Computed values

With r2SCAN+U, we obtain for Co2Cs5O7 in Fmm2 a volume of 24.6 Å3/atom.
With r2SCAN meta-GGA, we obtain for AgTlS in P4/nmm a volume of 24.0 Å3/atom.
Calculations on ordered In0.5Al2.5Se4 in C2 with HSEsol yield a volume of 25.2 Å3/atom.
With r2SCAN+rVV10, we obtain for Cd3Tl2Se4 in C222 (spin polarization neglected) a volume of 28.2 Å3/atom.
Calculations on NiFr3Cl5 in P2_1/m with r2SCAN+U yield a volume of 33.5 Å3/atom.
With HSEsol, we obtain for CuCs2SbCl6 in Fm-3m a volume of 27.4 Å3/atom.
Calculations on SnAc2Se3 in P-4m2 with HSE06 hybrid DFT yield a volume of 29.4 Å3/atom.
With r2SCAN meta-GGA, we obtain for AlCa2Cl7 in C2 a volume of 28.1 Å3/atom.
With optB86b-vdW, we obtain for Sn3ICl5 in Amm2 a volume of 27.8 Å3/atom.
With r2SCAN meta-GGA, we obtain for Ti2MgO4 in Fd-3m a volume of 10.9 Å3/atom.
Calculations on Mn3Al2Si4 in C222 (no spin) with r2SCAN meta-GGA yield a volume of 11.7 Å3/atom.
Calculations on TaPtSi in P-62m with DFT (PBE) yield a volume of 15.4 Å3/atom.